Computed values

formula, space group, case, functional, result
Sc6As5Te, C2/m, -, r2SCAN meta-GGA, magnetization M 0.0 μB per atom
Ag2In2Te3S, C2, -, r²SCAN+rVV10, crystallographic density D_x 5.79 g cm⁻³; energy above the convex hull of competing phases 22 meV atom⁻¹; cohesive energy of the solid 3.15 eV per atom
NdMo6S8, R-3, "wavelength: 633, thickness: 10", r²SCAN+rVV10, "minimum principal-axis plasma energy ħω_p,min 1.09 eV; second-highest principal plasma energy divided by the highest 0.53; optical reflectivity at a wavelength of 633 nm 45 %; −ε_1/ε_2 at 633 nm 0.00; L* value 72; a* (CIE 1976 L*a*b*) -1"
AgZn3InS5, P1, -, Boltzmann equation in r²SCAN, "fractional contribution of intermode tunnelling to κ_ph at T = 300 K from the phonon Boltzmann equation in r2SCAN 3.99 %; lattice thermal conductivity anisotropy ratio κ_max/κ_min at 300 K (BTE, r2SCAN) 1.20; lowest directional κ_L at 300 K (r2SCAN, phonon BTE) 3.54 W/m·K; mean relative spectral width of the phonon modes at 300 K from Boltzmann transport theory at the r²SCAN level 1.80 %; average lattice thermal conductivity at 300 K (r2SCAN) 3.82 W/m·K"
Cd5SeS4, I-4, "temperature: 600, bands: hse06, carriers: holes, doping: 19", "strained cells' levels (r²SCAN, without spin-orbit coupling)", hole deformation potential Ξ_h 1.6 eV
Ho3Ni6Ga2, Im-3m, -, r2SCAN meta-GGA, bulk modulus 114 GPa
HgBeS2, I-42d, -, r2SCAN meta-GGA, "max. k_t² 0.5 %; piezoelectric charge coefficient d_33 along the direction of its maximum 3.5 pC/N; e_33,max 0.31 C/m2; highest e31,f of a substrate-clamped film 0.36 C/m2; g_33,max 26.3 mV m/N; maximum piezoelectric energy-harvesting FOM (e31,f)²/(ε_0ε_r) 1.1 GPa"
CdIn3AsTe4, P1, -, r2SCAN meta-GGA, ΔE_f -0.5 eV per atom
Cu2SiTe2S, Imm2, -, r2SCAN meta-GGA, shear modulus μ 27 GPa; Young's modulus 72 GPa
Sr2CdAs2, Cmc21, -, r2SCAN meta-GGA, bulk modulus 43 GPa
CaCoN, P42/mmc, -, r2SCAN meta-GGA, site magnetic moment (max.) 1.40 μB; magnetic polarization J 0.00 T; energy gain of the FM state over the most stable alternative spin configuration -241 meV per magnetic atom
Hg3SeS2, C2, -, HSE06 hybrid DFT, calculated band-gap energy 2.4 eV